Computed values

Crystal	Space group	System	Method	Remark	Result
orthorhombic MgVO3	Cmcm	substitutional P on the Mg site, substituted fraction x = 1/6	PBEsol	-	net μ_spin per cell 7 Bohr magnetons; largest on-site spin moment 1.534 Bohr magnetons
hexagonal InGaSTe	P-6m2	substitutional As on the Te site, substituted fraction x = 1/8	rVV10	doubtful	net μ_spin per cell 0.221 Bohr magnetons; largest on-site spin moment 0.049 Bohr magnetons
infinite-layer SrCuO2	-	substitutional Ni on the Cu site, substituted fraction x = 1/8	HSE12s	doubtful	net μ_spin per cell 1 Bohr magnetons
La2BiSbTe2	P-4m2	Mn substituting for Bi, 1 in 4	PBEsol	doubtful: the moment doesn't fit the electron count, so bands are partly filled on this k-mesh	net μ_spin per cell 4.297 Bohr magnetons; largest on-site spin moment 4.072 Bohr magnetons
orthorhombic Sc2GaAl2N5	Imm2	neutral missing Ga atom, supercell of 50 atoms	r2SCAN+D3(BJ)-ATM	-	net μ_spin per cell 3 Bohr magnetons; largest on-site spin moment 0.640 Bohr magnetons
NiCN2	Cmcm	neutral C-on-N antisite, 32-atom cell	BEEF-vdW	doubtful: the moment doesn't fit the electron count, so bands are partly filled on this k-mesh	net μ_spin per cell 0.746 Bohr magnetons; largest on-site spin moment 1.155 Bohr magnetons
Ni2GeO4	I41/amd	Si substituting for Ge, 1 in 4	r²SCAN	-	net μ_spin per cell 16 Bohr magnetons; largest on-site spin moment 1.660 Bohr magnetons
tetragonal Bi2O2ClBr	P4mm	substitutional Hf on the Bi site (site 2 of 2), substituted fraction x = 1/8	PBE0	doubtful	net μ_spin per cell 0.248 Bohr magnetons; largest on-site spin moment 0.020 Bohr magnetons